Formula & Symmetry & Case & Functional & Remark & Result \\
\hline
a-In-Ga-O (cation ratio In:Ga = 2:1) & - & In atom (bonded to 7 O; 3.75 Å from the defect) at interstitial H (charge -1; as a hydroxyl; nearest metals Ga at 2.3 Å, In at 2.4 Å, In at 2.5 Å, In at 2.7 Å and In at 2.8 Å) & HSE06 on r2SCAN geometries & such values missed their lab check, which had only other elements; a learned potential made the glass; it may ionize in a larger cell; metals trap two of the electrons, and in HSE06 such forms are almost never as stable as charge +1 & quadrupole coupling C_Q of ¹¹⁵In -199 MHz \\
half-monolayer (2×1) phase of O in triply coordinated sites on Mo(110) & - & intact adsorbed Si(OEt)4, coverage 0.89 per nm² & r2SCAN on r2SCAN+rVV10 geometries & at best metastable, as a reacted form is lower & work function with the adsorbate 3.97 eV \\
vacancy-compensated Mg-doped Pca2₁ Hf$_{0.5}$Zr$_{0.5}$O$_2$, Mg on 6.25% of cation sites and vacancies on 3.12% of O sites & - & (111) film at -2% biaxial strain, one quasi-random Hf15Zr15Mg2O62 cell & GGA-PBEsol & not checked against measurements & mean static permittivity (at fixed strain) 24.2; static permittivity normal to the film (at fixed strain) 26.2; mean optical permittivity 5.16; static permittivity along the long axis a (at fixed strain) 20.0; static permittivity along b (at fixed strain) 24.3; static permittivity along the polar axis c (at fixed strain) 28.4 \\
a-Ga-Zn-O (cation ratio Ga:Zn = 2:1) & - & O atom (neighbours Ga at 1.80 Å (which has 4 O), Ga at 1.83 Å (4 O)), defect-free, quenched sample 6, 1 eV broadening, energy scale calibrated to ZnO's measured peak & LAK with a full core hole on r2SCAN geometries & such values missed their lab check; a learned potential made the glass & onset of the O K-edge absorption (where the cross-section reaches 0.25 Mb) 531.89 eV; centroid of the O K-edge absorption (over 528 to 548 eV) 538.40 eV; peak energy of the O K-edge absorption (1st of 2 peaks) 533.7 eV; peak energy of the O K-edge absorption (2nd of 2 peaks) 536.9 eV \\
GaAlAs$_2$:Zn (P-4m2, [Zn] = 6.8×10²⁰ cm⁻³, 6.25% of Al sites) & - & ordered alloy, periodic array of neutral dopants, at the undoped r2SCAN lattice, no spin-orbit coupling & r²SCAN & the same calculation in HSE06 missed its lab check & rise of the absorption edge 0.200 eV; optical effective mass of the holes 0.489 m_e; unscreened plasma energy 1.39 eV \\
reaction H2O2* → 2 OH* on Rh(111) precovered with 1.3 hfac per nm² & - & 1.57 nm² cell, hfac: hexafluoroacetylacetonate & harmonic transition-state theory on optB88-vdW//rev-vdW-DF2 & the same calculation in rev-vdW-DF2 missed its lab check on clean surfaces' barriers; an adsorbed state may be short-lived; the saddle is mainly another motion than the bond's breaking & log10 of the forward rate constant in s⁻¹ (200 °C) 11.9; log10 of the forward rate constant in s⁻¹ (300 °C) 11.9; log10 of the forward rate constant in s⁻¹ (400 °C) 11.9 \\
HZO (HfZrO$_4$) & Pc & Pt$_{Hf}$ defect, polar orthorhombic phase, Hf and Zr in alternate (001) planes, charge -3, spin 1/2, about C1 symmetry, nucleus: O with 2 Zr at 2.05 to 2.19 Å and 1 Hf at 2.15 Å, 2.64 Å from the atom with the most spin & r2SCAN on HSE06 geometries & this charge is never the stable one & net spin on the atom (in its Voronoi cell) 0.100 electrons \\
hafnium oxide (HfO$_2$) & - & recoiling O atom, monoclinic baddeleyite structure, axes a < b < c, β = 99°, bonded to 3 Hf, 192-atom cell at 0 K, kicked along [-0.48 0.21 1], 46° from pointing at a bonded neighbour, on a line that passes 1.1 Å from the O atom 2.5 Å ahead, one trajectory after a recoil of 88.7 eV & RPBE on r2SCAN geometries & not checked against measurements; the pseudopotentials are a few % off in the closest collision & potential energy over the perfect crystal's (at the trajectory's highest frame) 61.64 eV \\
non-crystalline In–Ga–Zn oxide with [In]:[Ga]:[Zn] = 3:2:1 & - & In atom (neighbours O at 2.04, 2.13, 2.22, 2.43 and 2.60 Å; H at 1.79 Å; nearest metal Ga at 3.14 Å; 1.79 Å from the defect) at interstitial H (charge -1; as H on metal; nearest metals In at 1.8 Å, Ga at 1.9 Å, Ga at 2.3 Å, In at 2.6 Å and Ga at 3.7 Å) & LAK ΔSCF on r2SCAN geometries & not checked against measurements; a learned potential made the glass; usually not the lowest form at this charge; includes a lasting rearrangement of the glass; without the cell's charged background, about 0.2 eV higher per unit of positive charge & core-level In 3d binding-energy shift (relative to its element's mean in the defect-free film) 0.25 eV \\
MgF2(110) & - & reaction Mg(CH3CN)* + 2 F* → Mg vacancy + MgF2(CH3CN)(g) at a top Mg atom (originally bonded to 5 F), 1.58 nm² cell & ωB97M-V//r2SCAN+rVV10 & not checked against measurements & desorption energy of the etch product 6.14 eV \\
reaction Ir(Me-amd)(CO)2* + O* → Ir(CH3NC(CH3)NCH2)(CO)2* + OH* on Ir(111) precovered with 7.4 O per nm² & - & 1.61 nm² cell, Me-amd: N,N'-dimethylacetamidinate & rev-vdW-DF2 & this method missed its lab check on clean surfaces' barriers & activation barrier from the separately adsorbed reactants 0.97 eV \\
non-crystalline In–Ga–Zn oxide with [In]:[Ga]:[Zn] = 2:3:1 & - & O atom (neighbours Ga at 1.85 Å (which has 5 O), Ga at 1.87 Å (5 O), In at 2.21 Å (5 O)), defect-free, quenched sample 8, 1 eV broadening, energy scale calibrated to ZnO's measured peak & r2SCAN with a full core hole & not checked against measurements; a learned potential made the glass & peak cross-section of the O K-edge absorption (1st of 3 peaks) 0.94 Mb; peak cross-section of the O K-edge absorption (2nd of 3 peaks) 1.31 Mb; peak cross-section of the O K-edge absorption (3rd of 3 peaks) 0.31 Mb \\
a-In-Zn-O (cation ratio In:Zn = 1:3) & - & Zn atom (bonded to 4 O; 3.34 Å from the defect) at interstitial H (charge -1; as a hydroxyl; nearest metals Zn at 2.5 Å, In at 2.5 Å, Zn at 2.6 Å, In at 2.7 Å and Zn at 2.7 Å) & HSE06 on r2SCAN geometries & such values missed their lab check; a learned potential made the glass; it may ionize in a larger cell; metals trap two of the electrons, and in HSE06 such forms are almost never as stable as charge +1 & quadrupole coupling C_Q of ⁶⁷Zn 37.1 MHz \\
aqueous cleavage of the Si-O bond of Si(CH=CH2)(CH3)2-OSiH3 (a cluster model of a silylated oxide or low-k film) by water & - & 3 further explicit waters, in pure water, direct path with no adduct & ωB97M-V/SMD//B3LYP-D4 & this method missed its lab check & Gibbs energy of the reactant complex relative to the separated reactants (25 °C) 20.9 kJ/mol; Gibbs energy of the transition state relative to the separated reactants (Si-O forms, Si-O breaks and 4 H transfers, 25 °C) 137.4 kJ/mol; Gibbs energy of the product complex relative to the separated reactants (25 °C) 31.4 kJ/mol \\
vapor-phase ligand redistribution RhCl₃ + Al(N(CH₃)₂)3 → Rh(N(CH₃)₂)Cl₂ + Al(N(CH₃)₂)2Cl & - & - & r2SCAN-D4//ωB97X-D3(BJ) & not checked against measurements; a ground state's spin is unsure & reaction enthalpy at 298 K -146.1 kJ/mol \\
zinc-blende ZnS & F-43m & N on S's site, charge -1, Td symmetry, local vibrational mode: the 2nd highest of 2, mostly of atoms other than the defect's N, in a phonon gap & HSE06 at r2SCAN's lattice & its lab check passed, but had no case like this & harmonic wavenumber (64-site cell, one k-point) 245 cm-1 \\
Pt(CH3)2(cod) adsorbed on Pt(111) & - & cod: 1,5-cyclooctadiene & detailed balance with unit sticking on rev-vdW-DF2 & this method missed its lab check on binding energies & log10 of the desorption rate constant in s⁻¹ (200 °C) -3.2; log10 of the desorption rate constant in s⁻¹ (300 °C) 0.6; log10 of the desorption rate constant in s⁻¹ (400 °C) 3.3 \\
amorphous ZrO2 & - & reaction Zr-O + HBr → Zr-Br + H-O of one molecule with one Zr-O bond, at one 1.96 Å bond picked for a low transition state, with the attacked Zr bonded to 6 O, and the leaving O to 2 Zr at an angle of 146° to the bond & rev-vdW-DF2 on r2SCAN+rVV10 geometries & not checked against measurements; a learned potential made the glass; other bonds change too; the search is unsure in glasses with a metal & energy of the molecule beside the bond before it reacts (relative to the free gas and the empty glass) 1.21 eV \\
α-cristobalite SiO2(101) with 4.9 single silanols per nm² & - & band of the O-H stretch of weakly hydrogen-bonded OH bonded to Si (the higher in wavenumber of 2 such; one mode per cell) at the reacting site after the step O-SiMe3* + BCl3 → O-BCl2* + SiMe3Cl (earlier: SiMe3(NMe2) binds at O-H and loses NMe2 as HNMe2), 1.6 nm² cell & GGA-PBEsol & such values missed their lab check in r2SCAN+rVV10; the product may have lower forms & harmonic wavenumber 3643 cm-1 \\
one P atom on free-standing monolayer h-BN with a vacancy cluster of one N and its three nearest neighbours & - & where it lands & RPBE-D3(0) on r2SCAN+rVV10 geometries & bonds of the sheet break open & net spin moment 1 μB; size of the largest atomic moment that opposes the main one (in its PAW sphere) 0.09 μB; size of the largest atomic moment (in its PAW sphere) 0.32 μB \\
non-crystalline In–Ga–Zn oxide with [In]:[Ga]:[Zn] = 3:1:1 & - & O atom (bonded to 1 In, 1 Ga and 1 Zn; 2.40 Å from the defect) at an O vacancy (charge +2; the missing O was bonded to 2 In and 1 Ga; nearest metals Ga at 2.1 Å, In at 2.2 Å, In at 2.3 Å, In at 3.1 Å and Zn at 3.4 Å) & r²SCAN & not checked against measurements; a learned potential made the glass; without the cell's charged background, about 0.2 eV higher per unit of positive charge; with the core hole its sign may differ & initial-state O 1s binding-energy shift (relative to its element's mean in the defect-free film) 0.40 eV; initial-state O 1s binding-energy shift (relative to the same atom without the defect) 0.23 eV \\
aluminum nitride (AlN) & - & Ca$_{Al}$-v$_{N}$ associate, net spin 1 μB at charge -1 and 0 μB at charge -2 & r²SCAN & - & mass-weighted displacement ΔQ between the charge states (-1/-2) 1.32 amu^½ Å; largest displacement of an atom between the charge states (-1/-2) 0.11 Å \\
unmodified β-Ga$_2$O$_3$(010) surface & - & reaction Ga* + 3 CH3SH(g) → Ga vacancy holding 3 H + Ga(SCH3)3(g) at a top Ga atom (originally bonded to 3 O), 1.37 nm² cell & HSE06-D3(BJ)//r2SCAN+rVV10 & r2SCAN+rVV10 missed its lab check on which materials etch; the surface is metastable, as it has a lower form & overall reaction energy per atom removed -3.34 eV \\
Ti-substituted Hf$_{0.5}$Zr$_{0.5}$O$_2$ (monoclinic, P21/c) with a Ti cation fraction of 12.5% & - & clamped to the polar phase's (111) plane at +2% biaxial strain, in its own lowest orientation, one quasi-random Hf14Zr14Ti4O64 cell & r²SCAN & not checked against measurements & calculated band gap (counting any defect levels) 3.5 eV \\
single Nb atom on free-standing monolayer 1H-MoSe$_2$ with one Se of the top layer substituted by O & - & where it lands from above & r2SCAN+rVV10 & - & Bader charge of Nb 1.21 e; Hirshfeld moment of Nb 1.71 μB; net spin moment 3 μB; shortest Nb-O distance 2.05 Å; shortest Nb-Se distance 2.42 Å; shortest Nb-Mo distance 2.69 Å \\
bilayer of MoSiGeN4 (N-Si-N-Mo-N-Ge-N from the bottom) on WSi2N4 in AbBcBbA AcCbCcA stacking & - & sites lettered from the bottom, anions in capitals, strained to a common lattice & LDA & not checked against measurements & energy relative to AbBcBbA BaAcAaB stacking 67.02 meV per unit cell; interlayer spacing between the facing atomic planes 3.617 Å; electrostatic potential step (vacuum above minus below) -563.6 mV \\
3C-SiC & F-43m & B on Si's site next to a vacancy of C, 3C polytype, charge +1, C3v symmetry & PBEsol at r2SCAN's lattice & - & mean distance from B to 3 C neighbours (for the defect's B) 1.632 Å \\
Aurivillius-phase SrBi2Ta2O9 & Cmc21 & Mg on Bi's site & r2SCAN with HSE06 band edges & a further charge may be stable; this method missed its lab check & highest stable charge 1 e; lowest stable charge -1 e \\
zinc selenide (ZnSe) & - & Al$_{Zn}$-v$_{Zn}$ associate, charge -1, atom: Al with 4 Se at 2.35 to 2.43 Å, part of the defect & HSE06 ΔSCF on r2SCAN geometries & such values missed their lab check, which had only other elements & core-level Al 2p binding-energy shift (relative to Al on Zn's site at charge +1) -0.81 eV \\
hafnium–thallium neutral-atom pair in isolation & - & lowest electronic state found, classical scattering by the repulsive part of the potential, Tl striking Hf at rest, by laboratory energy & scalar-relativistic r2SCAN & not checked against measurements & nuclear stopping cross section (at 215 eV) 620 eV Å²; nuclear stopping cross section (at 644 eV) 1210 eV Å²; nuclear stopping cross section (at 2145 eV) 2390 eV Å²; nuclear stopping cross section (at 6435 eV) 4200 eV Å² \\
aqueous cleavage of the Si-O bond of SiH(SiH3)2-OH (a cluster model of silicon) by OH⁻ & - & 3 further explicit waters, etchant at 1 mol/L, associative path & ωB97M-V/C-PCM//B3LYP-D4 & this method missed its lab check & Gibbs energy barrier at 25 °C (largest rise from the reactants or any minimum reached first) 50.2 kJ/mol; log10 of the Eyring rate per bond in s⁻¹ (25 °C, 1 mol/L of etchant) 4.0 \\
hexagonal niobium nitride (NbN) & P-6m2 & dissolved Ge, rich limits set by the pure elements or spontaneous vacancies, ignoring other compounds & PBEsol on r2SCAN geometries & the same calculation in r2SCAN missed its lab check; this route is in doubt & equilibrium activation energy of diffusion by N vacancies, from its most stable site (Nb-rich) 5.18 eV; equilibrium activation energy of diffusion by N vacancies, from its most stable site (N-rich) 12.54 eV \\